DFT results

With r2SCAN+SOC, we obtain for As substituting for Sn (next to 3 Ge and 1 Si) in Sn2Ge7Si7 (Pm) (1 in 4) a substitution energy of 0.12 eV.